Simulation summary

| formula | case | theory | remark | E_B(In 3d5/2) (adsorbate-free surface E_vac = 0, calibrated to one experimental line) [eV] |
|---|---|---|---|---|
| hydroxyl-terminated wurtzite ZnO(0001) with bridging OH at a surface density of 5.6 nm⁻² | In atom (in C4H12InN2; bonded to 2 N, and to 2 O of the surface) of the adsorbed product of the step O-H* + In(NMe2)3 → O-In(NMe2)2* + HNMe2, at a coverage of 0.92/nm² | HSE06 ΔSCF on r2SCAN+rVV10 geometries | its lab check passed, but had no case like this; the slab has an unscreened polarization field; the slab's own field lowers the top's lines by roughly 0.2 eV against the substrate's; its calibration, in a metal, may not carry over; the product may have lower forms | 446.96 |